At the r²SCAN level, Ba4Bi2GaInO12 [R-3] shows a net magnetic moment of 0.00 μB per atom.

At the HSE06 level, sodium gallium aluminum selenide (Na2GaAlSe4) [I-42m] shows a calculated band gap of 3.02 eV.

At the r²SCAN level, AgF30In4Li2Rh5 [P-3] shows a volume of 12.8 Å³ per atom.

According to r2SCAN+rVV10, barium copper arsenide (Ba5CuAs3) [P63/mcm] has a volume of 33.7 Å³ per atom.

According to r2SCAN+U+rVV10, thallium calcium tungsten oxide (TlCa7W8O32) [P-4] has a shear modulus of 35 GPa and a Young's modulus of 93 GPa.

According to r²SCAN, the (110) face of titanium oxide (TiO2) [Fd-3m] has a surface energy of 0.60 J/m². Experiment gives TiO2 (rutile, P42/mnm) a mean surface energy of 2.2 J/m² (calorimetry).

At the r2SCAN+rVV10 level, cesium scandium hafnium telluride (CsSc16Hf6Te36) [P2/m] shows a net magnetic moment of 0.00 μB per atom.

At the r²SCAN level, rubidium copper zirconium sulfide (RbCuZrS3) [P21/m] shows a shear modulus of 24 GPa and a Young's modulus of 61 GPa.

At the PBE0 level, monoclinic O6Sr2WZn shows a calculated band gap of 5.47 eV.

At the HSEsol level, Ca2OS [R-3m] shows a formation energy of -2.59 eV per atom.

At the r²SCAN level, technetium aluminum silicide (TcAlSi) [I4mm] shows a bulk modulus of 206 GPa.

According to r²SCAN, the (10-10) surface of HfZr2WC4 [P63/mmc] has a work function of 3.76 eV.

At the r²SCAN level, potassium niobium sulfide (KNbS2) [P63/mmc] shows a net magnetic moment of 0.00 μB per atom.

At the r2SCAN+rVV10 level, strontium calcium tin telluride (SrCa2SnTe4) [I4/mmm] shows a density of 4.95 g/cm³, an energy above competing phases of 27 meV/atom and a cohesive energy of 4.00 eV/atom.

At the r²SCAN level, BaTiO3 [Amm2] shows a density of 5.95 g/cm³, an energy above competing phases of -40 meV/atom and a cohesive energy of 6.46 eV/atom. As measured, BaTiO3 (P4mm) has a density of 5800 kg/m³, or 5.8 g/cm³ (literature input to plate model).

According to r²SCAN, the (102) surface of RhAuSn4 [P4/mmm] has a surface energy of 0.61 J/m².

At the r²SCAN level, the (010) face of Ba3H5I [Cmcm] shows an ionization potential of 4.80 eV.

According to r²SCAN, Au8Ge8KSc6Sr [P31m] has a shear modulus of 39 GPa and a Young's modulus of 100 GPa.

According to r²SCAN, intermetallic NiBeZn [I4mm] has a shear modulus of 69 GPa and a Young's modulus of 180 GPa.

According to r2SCAN+rVV10, the (331) surface of 3C-SiC [F-43m] (remark: may be polar) has a surface energy of 3.96 J/m². In the lab, SiC (phase not stated) shows a mean surface energy of 2.8 J/m² (ceramic).

At the r2SCAN+rVV10 level, InNaSe6SnTe [C2] shows a net magnetic moment of 0.00 μB per atom.

At the r²SCAN level, the (101) face of silver tantalum oxide (AgTaO3) [Pnma] shows a surface energy of 0.99 J/m².

According to r²SCAN, intermetallic Ta4MnAl7 [R-3m] has a formation energy of -0.35 eV per atom.

At the r²SCAN level, the (100) surface of Ba4Be4Ge19 [I-43m] shows a surface energy of 0.96 J/m².